Simulation summary

Al3YN4 (space group Cm, no. 8), Au incorporated on the Y sublattice, ordered alloy; r2SCAN (remark: this charge state isn't settled); QTAIM charge of the Au atom with the defect in the +1 charge state: 0.53 e